Formula	Symmetry	System	Theory	Remark	γ_surf [J/m2]	measured
AuCuSn2 (10-10)	P-3m1, trigonal	d_slab = 7.3 Å	PBEsol	-	0.9	-
Al3AsP2 (010)	Imm2, orthorhombic	d_slab = 5.9 Å	PET-OMat-S (machine-learned potential)	-	0.9	-
CoRh (11-20)	P-6m2, hexagonal	d_slab = 5.3 Å	PET-OMat-S (machine-learned potential)	-	2.4	-
zinc-blende InP	F-43m	(110) surface, 6.2 Å film	PET-MAD-S 1.6+D3(BJ) (machine-learned potential)	-	0.9	surface energy = 0.86 J/m² ((110) face, fracture surface energy)
SiC	R-3m	(11-20) surface, 7.7 Å film	Tersoff (force field)	-	2.3	SiC (phase not stated): mean surface energy = 2.8 J/m² (ceramic)
Pb3SeTe2	P-3m1	(11-20) surface, 9.1 Å film	PET-MAD-S 1.6 (machine-learned potential)	-	0.3	-
δ′-NTi2 (001)	-	d_slab = 6.6 Å	r2SCAN	doubtful: it includes the strain energy of another functional's geometry	2.0	-
MgO2Sn (010)	P21/m, monoclinic	d_slab = 7.0 Å	r2SCAN	doubtful: it includes the strain energy of another functional's geometry	0.9	-